Compound	Symmetry	Functional	Mean separation ⟨d⟩ between lutetium and its 16 closest neighbors [Å]
Co₂Lu	I4₁/amd, tetragonal	GGA-PBEsol	2.913